## Si(111)-H surface with 6.9 nm⁻² of additional adsorbed H on top of one H per top Si atom, reaction 1/2 H2(g) → H(surface), 1.15 nm² supercell
HSE06//r2SCAN+rVV10 results
remark: r2SCAN+rVV10 missed its lab check on metals; a rebuilt layer, which a real surface needn't reach
average reaction energy from zero to this coverage: 0.14 eV
interval-averaged reaction energy (coverage from 5.2/nm² to the current coverage): 0.25 eV

## H-adsorbed Al(111) (θ = 21.8 H/nm², initially adsorbate-free surface), reaction H(g) → H(surface), 0.83 nm² supercell
r2SCAN+rVV10 results
remark: this method missed its lab check; a rebuilt layer, which a real surface needn't reach
average reaction energy from zero to this coverage: -2.28 eV

## β-Si$_3$N$_4$ (0001) facet capped with 6.0 F and 6.0 NH per nm² and further modified by swapping out single N atoms for 3 F each at a density of 2.7 swaps per nm², reaction N(surface) + 3 HF(g) → 3 F(surface) + NH3(g), 1.50 nm² supercell
r2SCAN+rVV10 results
remark: not checked against measurements; a rebuilt layer, which a real surface needn't reach; this coverage is unstable against its neighbours, or a lower structure was missed
average reaction energy from zero to this coverage: -2.39 eV
interval-averaged reaction energy (coverage from 2.0/nm² to the current coverage): -1.55 eV

## F-covered InP(110) at a coverage of 5.4 F atoms/nm², starting from the clean surface, reaction HF(g) → F(surface) + 1/2 H2(g), 1.47 nm² supercell
r2SCAN+rVV10 results
remark: this method missed its lab check on metals; a rebuilt layer, which a real surface needn't reach
average reaction energy from zero to this coverage: -0.74 eV

## initially bare Cu(110), after adsorbing 11.2 S per nm², reaction S(g) → S(surface), 0.72 nm² cell
RPBE//r2SCAN+rVV10 results
remark: r2SCAN+rVV10 missed its lab check; a rebuilt layer, which a real surface needn't reach
average reaction energy from zero to this coverage: -3.58 eV

## initially clean m-HfO$_2$($\bar{1}$11) with an adsorbed HBr density of 3.1 × 10¹⁴ cm⁻², reaction HBr(g) → HBr(surface, split or whole), 1.31 nm² supercell
r2SCAN+rVV10 results
remark: not checked against measurements; a rebuilt layer, which a real surface needn't reach
average reaction energy from zero to this coverage: -2.09 eV
interval-averaged reaction energy (coverage from 1.5/nm² to the current coverage): -1.90 eV

## initially clean amorphous InGaZnO$_4$ with 15.5 adsorbed H atoms per nm², reaction 1/2 H2(g) → H(surface), 1.16 nm² supercell
r2SCAN+rVV10 results
remark: not checked against measurements; a rebuilt layer, which a real surface needn't reach; electrons probably enter the slab's conduction band, so it's sensitive to the cell and method; one patch of a glass that a learned potential made
average reaction energy from zero to this coverage: -0.29 eV
interval-averaged reaction energy (coverage from 12.0/nm² to the current coverage): 0.05 eV

## F-covered NiAl(110) at a coverage of 26.0 F atoms/nm², starting from the clean surface, reaction F(g) → F(surface), 0.92 nm² supercell
rev-vdW-DF2//r2SCAN+rVV10 results
remark: r2SCAN+rVV10 missed its lab check; a rebuilt layer, which a real surface needn't reach
average reaction energy from zero to this coverage: -5.42 eV

## reconstructed bare β-Ga$_2$O$_3$(010) after substitution of F for O (7.3 O sites per nm², 2 F per site), reaction O(surface) + 2 HF(g) → 2 F(surface) + H2O(g), 1.37 nm² supercell
RPBE//r2SCAN+rVV10 results
remark: not checked against measurements; a rebuilt layer, which a real surface needn't reach
average reaction energy from zero to this coverage: -1.26 eV
interval-averaged reaction energy (coverage from 5.1/nm² to the current coverage): -1.10 eV